Ni₂Mn₃O₈ in C2/m, transition: Curie
functional: r2SCAN+U fit to orders, Monte Carlo
Curie temperature TC by total-energy mapping: 202 K

Pr2NiO4 in P42/ncm
functional: r2SCAN+U
crystal density: 7.17 g cm⁻³
decomposition energy (negative if stable): 11 meV per atom